S6 Sb3 Sc1 (P2_1/m), antimony-121 Mössbauer spectra; r2SCAN+rVV10; ⟨δ⟩ relative to InSb -5.50 mm/s
Al1 Nb1 Pd1 Ti1 (P4mm); r2SCAN meta-GGA; interband contribution to ε2 at 3 eV 15; interband contribution to ε2 at 5 eV 8.8